Calculated properties

Compound, Space group, System, Functional, Remark, Result
cubic germanium (Ge), Fd-3m, "Pt on Ge's site at the 90° Shockley partial, Burgers vector 1/6⟨112⟩, line along ⟨110⟩, glide plane (111), core structure: glide set, with the single-period reconstruction, one defect per 16.1 Å of line", HSE06 on r2SCAN geometries, "the same calculation in r2SCAN missed its lab check in Si; the clean core has a lower form, which was corrected for; an electronic state is unsure", "Eb to the dislocation (Eb > 0 attractive), EF − E_VBM = 0.04 eV 1.33 eV; Eb to the dislocation (Eb > 0 attractive), EF − E_VBM = 0.61 eV 1.41 eV"
SiOC(CF3)(CHC(CF3)(O))* on Ir(100), -, -, optB88-vdW//rev-vdW-DF2, "the same calculation in rev-vdW-DF2 missed its lab check; some starts fell apart, so it may be short-lived", "formation energy relative to H2O(g), CH4(g), SiH4(g), HF(g) and H2(g) 5.79 eV"
hydroxylated β-Ga2O3(010) with 5.8 terminal and 5.8 bridging OH/nm², -, "reaction O-H* + ZrCp(NMe2)3 → O-Zr(C5H5)(NMe2)2* + HNMe2 (first ligand exchange), surface cell area 1.37 nm²", HSE06-D3(BJ)//r2SCAN+rVV10, not checked against measurements, "E_ads before reaction (negative = bound) -1.28 eV; reaction energy with both reactants and products at infinite separation -1.56 eV; reaction energy at the most stable site found, from separated reactants to separated products -1.98 eV; reaction energy to the adsorbed product state, referenced to the separated reactants, before desorption -1.66 eV; energy of desorption of the gaseous product 0.10 eV"
non-crystalline In-Ga oxide of metal composition In:Ga = 1:5, -, "O atom (bonded to 3 Ga; 2.67 Å from the defect) at an O vacancy holding one H (charge -1; as H on metal; the missing O was bonded to 1 In and 2 Ga; nearest metals Ga at 1.4 Å, Ga at 1.6 Å, In at 2.4 Å, Ga at 2.9 Å and Ga at 3.4 Å)", r2SCAN, "such values missed their lab check; a learned potential made the glass; metals trap two of the electrons, and in HSE06 such forms are almost never as stable as charge +1", ¹⁷O quadrupolar coupling constant C_Q 5.64 MHz; electric field gradient asymmetry parameter 0.25
α-Ga2O3 (R-3c) containing 2.6×10²¹ cm⁻³ substitutional Zr on Ga sites (6.25% site fraction), -, "regularly spaced neutral dopants, constrained to the pristine r2SCAN cell, no SO coupling", LAK on r2SCAN geometries, "not checked against measurements; dopant states pin the Fermi level, so the carrier count is an estimate", "shift of the valence band maximum on doping, referenced to the host atomic cores -0.130 eV; retained spectral weight at the valence band maximum (VBM) 92 %; Zr contribution to the valence band maximum 0.2 %; doping-induced conduction band edge shift (aligned at the host cores) 0.146 eV; retained spectral weight at the conduction band minimum (CBM) 93 %; CBM weight on Zr 0.9 %"
monoclinic HfO2, P21/c, "Sc on Hf's site next to a vacancy of O, on the O site with 4 Hf neighbours at a mean 2.20 Å, net spin 0 μB at charge -1 and 1 μB at charge -2", r2SCAN, the pair isn't bound at some charges; one charge would lose its carrier to a band; this method missed its lab check, charge-state transition level (2-/1-) referenced to the VBM 4.70 eV; charge-state transition level (2-/1-) under the CBM -0.12 eV
low-cristobalite SiO2(101) (single-silanol coverage: 4.9 nm⁻²), -, "band of the O-H stretch of weakly hydrogen-bonded OH bonded to Si (the higher in wavenumber of 2 such; 3 modes per cell) at the reacting site before the step O-H* + HfCp2Cl2 → O-Hf(C5H5)2Cl* + HCl, 1.6 nm² supercell", rev-vdW-DF2, not checked against measurements, "infrared intensity I⊥ (per cell, field perpendicular to the surface plane) 6.8 km/mol"
rhombohedral perovskite LAO, -, "fluorine-vacancy pair (FO–VLa), ground-state configuration in each charge state", HSE06, "rough, as the host's stress is far from linear; the supercell may bias an open shell's anisotropy; not checked against measurements", "slope of the defect formation energy versus biaxial strain in the (001) plane (tensile positive) for charge state 0 0 meV/%; dE_f/dε for uniaxial stress ∥ [100] (ε > 0 in tension, q = 0, min. over orientations) -8 meV/%; strain derivative of the defect formation energy for uniaxial stress along [100] (tensile strain positive), charge state 0, maximum over defect orientations 15 meV/%"
surface-fluorinated rutile-type SnO2(110) with an areal F density of 9.3 nm⁻², -, "reaction Sn* + NMe3(g) → Sn(NMe3)* at a top Sn atom (originally bonded to 5 O and 1 F), surface unit cell of 1.29 nm²", rev-vdW-DF2//r2SCAN+rVV10, not checked against measurements; a state may be metastable; sensitive to the slab's thickness, ΔE_uptake of the ligand -0.27 eV
otherwise H-terminated Si(110), -, "band of the Si-H stretch of SiH bonded to three Si (4 modes per cell) at the reacting site after the step SnCl4(g) → SnCl3* + Cl* (at two bonded surface atoms (bare Si and bare Si)), 1.3 nm² supercell", r2SCAN+rVV10, the product may have lower forms, mean bond length ⟨r⟩ of the stretching bonds 1.488 Å; Cartesian harmonic force constant k coupling the two atoms along their bond 16.4 eV/Å²
BaTiO3-based perovskite alloy with 1 In on the Ti sublattice and 1 F on the O sublattice per 8 formula units, -, "most favorable arrangement found, cell and ions relaxed, space group P1, referred to pseudo-cubic axes a ≤ b ≤ c", LDA, the same calculation in PBEsol on the r2SCAN+rVV10 structure missed its lab check, "clamped-ion permittivity ε∞,a 5.81; clamped-ion permittivity along the b axis 5.66; c-axis electronic dielectric constant 5.47"
extra tantalum atom in CH2-bridged organosilicate glass (SiCOH) with a CH2 bridge fraction of 0.25, -, "for q = 0, averaged over cells with only the lowest-energy site of each counted", r2SCAN+rVV10 on r2SCAN geometries, not checked against measurements; the glass is a bond-switching model, E_sol vs. bulk Ta 3.76 eV; solution energy with a gas-phase Ta atom as reference -4.55 eV
amorphous phase of In-Ga-Zn-O with 1:3:6 cation stoichiometry, -, "Zn atom (bonded to 5 O at 1.92 to 2.33 Å), defect-free, melt-quenched sample 6", HSE06 on r2SCAN geometries, such values missed their lab check; a learned potential made the glass, ⁶⁷Zn quadrupole coupling constant (C_Q) -18.7 MHz
ZrCl4 on unpassivated RuO2(110), -, "undissociated, 0.85 molecules/nm²", r2SCAN+rVV10, "partly dissociated, with a bond stretched by over 18%; the slab's magnetism is unchecked; the slab's magnetism is probably much exaggerated", net QTAIM charge of the adsorbate 0.18 e; work function shift upon adsorption 1.20 eV; unsigned net spin moment of the adsorbate by Hirshfeld population analysis 0.09 Bohr magnetons
non-crystalline In-Zn oxide of metal composition In:Zn = 1:1, -, "H atom (neighbours Zn at 1.62 Å (which has 3 O), In at 1.86 Å (4 O); nearest O at 2.46 and 2.50 Å; H at 2.20 Å) at an O vacancy holding two H (charge 0; as two H on metals; the missing O was bonded to 3 In and 1 Zn; nearest metals Zn at 1.9 Å, In at 2.1 Å, In at 2.2 Å, In at 2.8 Å and In at 3.0 Å)", r2SCAN, "such values missed their lab check, which had only other elements; a learned potential made the glass", ²H quadrupole coupling C_Q (eQV_zz/h) 0.073 MHz; electric field gradient asymmetry parameter 0.32
cubic titanium carbide (TiC), Fm-3m, "dissolved K, Δμi ≤ 0 and vacancy E_f ≥ 0 as the only bounds on the rich limits, no limits from other compounds", optB86b-vdW on r2SCAN geometries, the same calculation in r2SCAN missed its lab check; this route is in doubt, "activation energy for Ti-vacancy-mediated diffusion at equilibrium under Ti-rich conditions, referenced to the most stable site 5.92 eV; equilibrium activation energy Q for diffusion via Ti vacancies in the C-rich limit, measured from its lowest-energy site 5.06 eV"
Co substituting for Ti at the coincidence interface of C54 TiSi2(001) with Si-terminated 3C-SiC(111), -, "substituting for Ti 1.5 Å from the interface plane, one solute atom per 0.59 nm², matched at 3:7 surface cells, rotated by 10.7°, SiC strained by 1.6% and 1%, with a the shortest axis and c the longest", r2SCAN, "not checked against measurements; an idealized interface, with no sites tried inside the SiC; the solute relaxes over 1 Å off that site", "solute binding energy relative to a substitutional site in bulk TiSi2, negative if bound -1.03 eV"
amorphous HfSiO4, -, "reaction Si-O + CH3OH → Si-OCH3 + H-O of one molecule with one Si-O bond, at one 1.59 Å bond picked for a low product, with the attacked Si bonded to 4 O, and the leaving O to 1 Si and 1 Hf at an angle of 103° to the bond", r2SCAN on r2SCAN+rVV10 geometries, "barely checked against measurements; a learned potential made the glass; other bonds change too; probably about 0.2 eV too low, to judge by coupled cluster on molecules; the search is unsure in glasses with a metal; includes the molecule's move from another atom, where it may react more easily; leaves out any barrier to the bond's final parting", Ea (from the molecule's lowest state next to the bond) 0.58 eV
reaction Ru(dmbd)(CO)3* → Ru(CH3C(CH2)C(CH2)CH2)(CO)3* + H* on Al-terminated RuAl(100) precovered with 4.3 C2H5 per nm², -, "1.61 nm² cell, dmbd: 2,3-dimethylbutadiene", RPBE//rev-vdW-DF2, it binds differently on the clean surface, "ΔEa,app (covered − clean), with gas-phase reference states 2.93 eV"
Zn2SnO4 (P4122) doped with 3.1×10^21 cm^-3 Al on Zn sites (12.5% substitution), -, "neutral dopants periodically arranged on sites with 6-fold oxygen coordination, undoped lattice constants from r2SCAN, SOC omitted", HSE06 on r2SCAN geometries, this method missed its lab check, computed change in Eg on adding as many electrons to the undoped host in jellium -0.291 eV; absorption-edge blueshift for the pristine host with as many added electrons and a uniform compensating background 1.766 eV; optical mass m_opt with the donors replaced by host atoms and jellium at the same free-electron count 0.539 m0; unscreened plasma energy ħω_p of the undoped host at the same electron density in jellium 2.81 eV
4H-silicon carbide, -, "chlorine-vacancy pair (ClC–VSi), on a hexagonal C lattice site and a quasi-cubic Si lattice site, total spin moment 1 μB in the 0 charge state and 0 μB in the -1 charge state", r2SCAN, -, mass-weighted structural difference ΔQ = (Σ mi ΔR_i²)^½ between charge states 0 and -1 0.75 amu^½ Å; maximum displacement of any atom between the q = 0 and q = -1 geometries 0.07 Å
decomposition of surface-bound CH3C(CH2)NCHCHNC(CH3)CH3 to surface-bound CH3C(CH3)NCHCHN and CH3CCH2 on aluminum-terminated NiAl(100), -, -, rev-vdW-DF2, not checked against measurements, reaction energy with each species adsorbed separately -0.02 eV
near-interface Ga vacancy in a pseudomorphic Al0.25Ga0.75N/GaN(0001) heterostructure, -, "in GaN, 4.2 Å from interface 2 (GaN (000-1), N face, against Al0.25Ga0.75N), 4 N neighbours", TASK, one site in one model; shallow levels aren't counted; the defect moves or rebonds away from this site; includes a wider rearrangement of the stack, most stable defect charge state with the Fermi energy at the valence-band maximum of GaN 3 e; stable defect charge state at EF = EC of GaN -3 e
amorphous phase of In-Ga-Zn-O with 3:1:1 cation stoichiometry, -, "O atom (bonded to 4 In; 2.66 Å from the defect) at an O vacancy holding two H (charge 0; as two H on metals; the missing O was bonded to 4 In; nearest metals In at 2.1 Å, In at 2.2 Å, In at 2.4 Å, In at 2.6 Å and In at 3.8 Å)", HSE06 on r2SCAN geometries, such values missed their lab check; a learned potential made the glass; the structure isn't a minimum in HSE06, ¹⁷O quadrupolar coupling constant C_Q 3.76 MHz
gas-phase dissociative ionization e⁻ + PMe2(NEt2) → PMe(NEt2) + CH3⁺ + 2 e⁻, -, -, CCSD(T)//ωB97X-D3(BJ), not checked against measurements, 0 K thermochemical threshold energy 12.73 eV
amorphous phase of In-Ga-Zn-O with 2:1:3 cation stoichiometry, -, "Zn atom (bonded to 5 O; 3.81 Å from the defect) at an O vacancy (charge 0; the missing O was bonded to 1 In, 1 Ga and 1 Zn; nearest metals Ga at 1.7 Å, Zn at 1.7 Å, In at 2.2 Å, In at 3.0 Å and Zn at 3.3 Å)", HSE06 on r2SCAN geometries, such values missed their lab check; a learned potential made the glass, ⁶⁷Zn quadrupole coupling constant (C_Q) 7.1 MHz
bare Mo(110) surface, -, "band of the symmetric C-H stretch of CH3 bonded to N (one mode per cell) at the reacting site after the step NMe2* → NMe* + CH3* (earlier: NMe2 is adsorbed alone), 1.1 nm² supercell", rev-vdW-DF2, such values missed their lab check in r2SCAN+rVV10; the product may have lower forms, harmonic vibrational frequency 2892 1/cm
a shorted capacitor of polar (Pca21) Hf0.5Zr0.5O2 (111) between Pt(111) electrodes, -, "6 cation planes thick, ordered alloy, fcc Pt strained to fit the film, abrupt single-domain model, polarization counted from cubic fluorite, with W in place of all the outermost cations and 1 O added for each outermost cation at its top interface, polarized away from the top interface", r2SCAN+rVV10, the same calculation in HSE06 missed its lab check; an electrode reconstructed; sensitive to spin; the film became distorted at an interface, φBn at the interface where P points from the electrode into the film 2.21 eV; φBn at the interface where P points from the film into the electrode 2.36 eV; hole barrier height for polarization directed away from the interface 2.36 eV; hole Schottky barrier height with polarization pointing toward the interface 2.22 eV
cubic scandia, Ia-3, "magnesium-hydrogen pair (Mg_Sc–H_i), charge state 0, C1 symmetry", r2SCAN, -, H–O bond length at the defect 1.011 Å; H...O separation between the hydrogen of the defect and the closest acceptor it points towards 1.606 Å; Mg–H bond length at the defect 2.028 Å; net μ_spin 0 Bohr magnetons
HfZrO4, Pc, "Mg on Hf's site next to Sr on Hf's site, polar orthorhombic phase, Hf and Zr in alternate (001) planes, charge 0", r2SCAN, -, q_Bader(O) for one atom 1.6 Å from the defect center -0.76 e; q_Bader(O) for one atom 2.3 Å from the defect center -1.31 e; q_Bader(O) for one atom 2.4 Å from the defect center -1.38 e; mean Bader charge on 2 O atoms at 2.6 Å from the defect centre -1.33 e; q_Bader(O) for one atom 2.7 Å from the defect center -0.73 e; q_Bader(O) for one atom 2.9 Å from the defect center -0.78 e
N vacancy near the interface of SiO2 on the polar faces of Al0.25Ga0.75N, -, "5.8 Å into Al0.25Ga0.75N from interface 2, N-face Al0.25Ga0.75N (000-1) / SiO2, mixed 2 Al, 2 Ga coordination", r2SCAN, one site in one model; includes a wider rearrangement of the stack; not converged with the cell's size; an unsure charge correction; the same calculation in HSE06 missed its lab check, thermodynamic charge-state transition energy (+3/+1) from the valence band top of Al0.25Ga0.75N 0.27 eV
monoclinic zirconium dioxide, -, "niobium-yttrium pair (NbZr–YZr), ground-state configuration in each charge state", DD-r2SCAN, not checked against measurements, charge-state transition level (0/1+) referenced to the VBM 0.77 eV; pressure coefficient of ε(+1/0) − EV 1 meV/GPa; rate of change with pressure of EC − ET for the (+1/0) level 1 meV/GPa